{"compound": "HgCdTe2(100) [zincblende (110)] on top of BaMgF4(010)", "method": "r2SCAN+rVV10", "work of separation [J/m2]": 0.177, "minimum interfacial distance [Å]": 2.61, "interface dipole potential step ΔV [eV]": 0.122}
{"compound": "CuRhO2(10-11) on top of rhombohedral MoS2(0001)", "method": "r2SCAN+rVV10", "work of separation [J/m2]": 0.619, "minimum interfacial distance [Å]": 2.35, "interface dipole potential step ΔV [eV]": 0.599}
{"compound": "rhombohedral Al2O3(01-12) on top of BaSiF6(10-10), lattice match 2", "method": "r2SCAN+rVV10", "work of separation [J/m2]": 0.749, "minimum interfacial distance [Å]": 1.93, "interface dipole potential step ΔV [eV]": 0.653}
{"compound": "F-43m ZnS(110) on Fm-3m ThO2(110)", "method": "r2SCAN+rVV10", "work of separation [J/m2]": 1.35, "minimum interfacial distance [Å]": 1.97, "interface dipole potential step ΔV [eV]": 2.66}
{"compound": "Pt2Ge(10-10) on top of BaO(100)", "method": "r2SCAN+rVV10", "remark": "this method failed a lab check: work of separation", "work of separation [J/m2]": 1.15}
{"compound": "cubic ZnS(110) on top of CuAlS2(110), lattice match 3", "method": "r2SCAN+rVV10", "work of separation [J/m2]": 0.296, "minimum interfacial distance [Å]": 2.34, "interface dipole potential step ΔV [eV]": -0.361}
{"compound": "Cmcm TaB(010) on Cmcm NbB(010), fit 2", "method": "r2SCAN+rVV10", "work of separation [J/m2]": 8.31, "minimum interfacial distance [Å]": 2.55, "contact potential difference Φ(film) − Φ(substrate) [eV]": 0.272}
{"compound": "Dy2O2Te(103) on top of PbS(110)", "method": "r2SCAN+rVV10", "work of separation [J/m2]": 0.749, "minimum interfacial distance [Å]": 2.58, "interface dipole potential step ΔV [eV]": 0.159}